At the r2SCAN+U and HSE06 level, monoclinic VP2O7 (#15) shows a position of the strongest infrared absorption band of 1241 cm-1, a band strength A of the most intense IR absorption of 1998 km/mol, a summed IR intensity ΣI_IR of 8734 km/mol and a wavenumber of the highest-lying longitudinal polar phonon of 1366 cm-1.

At the r2SCAN meta-GGA level, alpha-cristobalite SiO2 (P41212) shows a position of the strongest infrared absorption band of 1085 cm-1, a band strength A of the most intense IR absorption of 1205 km/mol, a summed IR intensity ΣI_IR of 2444 km/mol and a wavenumber of the highest-lying longitudinal polar phonon of 1246 cm-1.

According to r2SCAN meta-GGA, monoclinic NaBS2O8 (#13) has a position of the strongest infrared absorption band of 862 cm-1, a band strength A of the most intense IR absorption of 2155 km/mol, a summed IR intensity ΣI_IR of 7631 km/mol and a wavenumber of the highest-lying longitudinal polar phonon of 1422 cm-1.

According to r2SCAN+rVV10 and r2SCAN, orthorhombic Ba2MgAsP (#36) has a position of the strongest infrared absorption band of 197 cm-1, a band strength A of the most intense IR absorption of 447 km/mol, a summed IR intensity ΣI_IR of 2094 km/mol and a wavenumber of the highest-lying longitudinal polar phonon of 297 cm-1.

According to r2SCAN meta-GGA, triclinic BaCa2Si3O9 (#2) has a position of the strongest infrared absorption band of 973 cm-1, a band strength A of the most intense IR absorption of 1100 km/mol, a summed IR intensity ΣI_IR of 9643 km/mol and a wavenumber of the highest-lying longitudinal polar phonon of 1113 cm-1.

At the r2SCAN meta-GGA level, orthorhombic HgZnS2 (#31) shows a position of the strongest infrared absorption band of 230 cm-1, a band strength A of the most intense IR absorption of 397 km/mol, a summed IR intensity ΣI_IR of 1333 km/mol and a wavenumber of the highest-lying longitudinal polar phonon of 326 cm-1.

According to r2SCAN+rVV10 and r2SCAN, vacancy-ordered double perovskite cesium tellurium chloride (#225) has a position of the strongest infrared absorption band of 241 cm-1, a band strength A of the most intense IR absorption of 1380 km/mol, a summed IR intensity ΣI_IR of 1514 km/mol and a wavenumber of the highest-lying longitudinal polar phonon of 290 cm-1.

According to PBEsol+U, AgIrF7 (Pnma) has a position of the strongest infrared absorption band of 367 cm-1, a band strength A of the most intense IR absorption of 1128 km/mol, a summed IR intensity ΣI_IR of 4008 km/mol and a wavenumber of the highest-lying longitudinal polar phonon of 707 cm-1.

At the r2SCAN meta-GGA level, LuBiO4 (P21/c) shows a position of the strongest infrared absorption band of 416 cm-1, a band strength A of the most intense IR absorption of 697 km/mol, a summed IR intensity ΣI_IR of 4599 km/mol and a wavenumber of the highest-lying longitudinal polar phonon of 679 cm-1.

At the r2SCAN+rVV10 and r2SCAN level, K6CdTe4 (P63mc) shows a position of the strongest infrared absorption band of 111 cm-1, a band strength A of the most intense IR absorption of 317 km/mol, a summed IR intensity ΣI_IR of 962 km/mol and a wavenumber of the highest-lying longitudinal polar phonon of 166 cm-1.

At the r2SCAN meta-GGA level, cubic IrPS (#198) shows a position of the strongest infrared absorption band of 406 cm-1, a band strength A of the most intense IR absorption of 272 km/mol, a summed IR intensity ΣI_IR of 978 km/mol and a wavenumber of the highest-lying longitudinal polar phonon of 475 cm-1.

According to r2SCAN meta-GGA, monoclinic K3NpO4(OH)2·2H2O (#14) has a position of the strongest infrared absorption band of 3012 cm-1, a band strength A of the most intense IR absorption of 4185 km/mol, a summed IR intensity ΣI_IR of 15099 km/mol and a wavenumber of the highest-lying longitudinal polar phonon of 3557 cm-1.

According to r2SCAN meta-GGA, BaAg2F8 (I-4) has a position of the strongest infrared absorption band of 579 cm-1, a band strength A of the most intense IR absorption of 840 km/mol, a summed IR intensity ΣI_IR of 1827 km/mol and a wavenumber of the highest-lying longitudinal polar phonon of 637 cm-1.

At the r2SCAN+U and HSE06 level, rhombohedral SrMoF6 (#148) shows a position of the strongest infrared absorption band of 507 cm-1, a band strength A of the most intense IR absorption of 1272 km/mol, a summed IR intensity ΣI_IR of 2472 km/mol and a wavenumber of the highest-lying longitudinal polar phonon of 648 cm-1.

According to r2SCAN meta-GGA, tetragonal SmSF (#129) has a position of the strongest infrared absorption band of 206 cm-1, a band strength A of the most intense IR absorption of 771 km/mol, a summed IR intensity ΣI_IR of 1296 km/mol and a wavenumber of the highest-lying longitudinal polar phonon of 417 cm-1.

At the r2SCAN meta-GGA level, triclinic Bi3TaO7 (#2) shows a position of the strongest infrared absorption band of 135 cm-1, a band strength A of the most intense IR absorption of 1351 km/mol, a summed IR intensity ΣI_IR of 16363 km/mol and a wavenumber of the highest-lying longitudinal polar phonon of 704 cm-1.